The reaction O-BH2* + H2O → O-BH(OH)* + H2 (co-reactant's ligand exchange; following O-H* + BH3 → O-BH2* + H2; the grafted B is bonded to one O of the surface) on (101) face of α-cristobalite (SiO$_{2}$) bearing 4.9 single silanols (≡Si–OH) per square nanometre (periodic cell with a 1.63 nm² cross section) was studied in r²SCAN+rVV10, where its new B-O bond length in the product equals 1.38 angstrom and its new H-O bond length in the product equals 0.96 angstrom.